- Y₂CuAgSe₄ [Pm], (001) biaxial strain, ε = -2.4%: DFT-r2SCAN d_max from Ag to its first coordination shell 2.647 Å, strain perpendicular to the (001) plane 2.215 %
- AsSbSTe₂ [Cm]: PET-OMat-S (machine-learned potential) (remark: doubtful: it relaxed to a cell whose proportions differ from the given one's by over 8%) atomic volume 30 Å3/atom
- Ba2CoPtN [P4/mmm], on the lattice of Ca2CoPtN: revTPSS (remark: doubtful) magnetic moment 0.0 Bohr magnetons per atom
- La₂ScAlO₆ [C2/m]: DFT-HSE06 atomic volume 12 Å3/atom
- ordered GaTe₀.₂₅Se₀.₇₅ [Cm], under uniaxial strain of +2.4% in the [010] direction, other dimensions fixed: r2SCAN+D3(BJ) average nearest-neighbour interatomic distance 2.473 Å, shortest Te–neighbor distance in the first coordination shell 2.629 Å, d_max from Te to its first coordination shell 2.647 Å
- Ba₃V₂O₇ [I4/mmm], ferromagnetic (100) sheets with alternating magnetization: DFT-PBEsol magnetic moment 0.0 Bohr magnetons per atom
- GeSi₆C₃ [R3m]: r2SCAN+rVV10 atomic volume 14 Å3/atom
- TaNi₄Al₅ [P4/mmm]: MACE-MPA-0 (machine-learned potential) Voigt–Reuss–Hill shear modulus 76.99 GPa, VRH-averaged elastic modulus E 201.3 GPa, C11 235.6 GPa, C12 138.0 GPa, C13 147.3 GPa, C33 232.1 GPa
- AuPb [P6₃/mmc]: DFT-HSE06 incompressibility 67 GPa
- CaNi₂Pd₂In₆ [Amm2]: DFT-r2SCAN atomic volume 20 Å3/atom
- Fe₆GaSi [P-6m2]: DFT-PBEsol DOS near E_F (about ±0.2 eV) 0.827 states/eV per atom, electron spin polarization in an energy window around E_F -7.47 %, largest atomic spin magnetic moment 2.062 μB, MAE (positive for easy axis) -0.005 meV per atom, magnetocrystalline anisotropy energy density (positive for an easy axis) -0.072 MJ/m³, orbital moment m_orb of the most strongly magnetic element 0.051 μB
- C2H14F4O5SZr [P-1]: r2SCAN+D3(BJ) (remark: doubtful: it includes the strain energy of another functional's geometry) formation energy from the elements -1.4 eV per atom
- LaPtAuZn₂ [P4/nmm]: PET-MAD-S 1.6 (machine-learned potential) (remark: doubtful: it relaxed to a cell whose proportions differ from the given one's by over 8%) softest optical mode frequency at q = 0 (negative if unstable) 36.75 1/cm
- Mg₂AgAlTe₄ [I-42m], (100) biaxial strain, ε = -1%: DFT-PBEsol theoretical minimum direct band gap 1.667 eV
- LaNi₂In [Pmma]: DFT-r2SCAN DOS near E_F (about ±0.2 eV) 0.547 states/eV per atom
- ZrVS₂Se₂ [P-6m2], lattice fixed to that of MoVS₂Se₂: HSE06+D3(BJ) DOS near E_F (about ±0.2 eV) 0.260 states/eV per atom, electron spin polarization in an energy window around E_F -10.56 %, largest atomic spin magnetic moment 1.080 μB